First-principles data

## trigonal SrSnSO6 (P312)
HSE06 results
calculated band gap: 4.82 eV

## triclinic InSeH (P-1)
HSE06 results
calculated band gap: 0.00 eV